First-principles data

DFT-HSE06 gives the (101) surface plane of CaCu2O4 in I41/a, no. 88 (top layer half a layer of Cu, then Ca, from the bulk band edges) an E_vac − E_CBM of 3.88 eV.